Computed values

Calculations on PtPdCu6 in P4/mmm (on the lattice of PtNiCu6) with LDA yield a DOS within ~0.2 eV of EF of 0.389 states/eV per atom.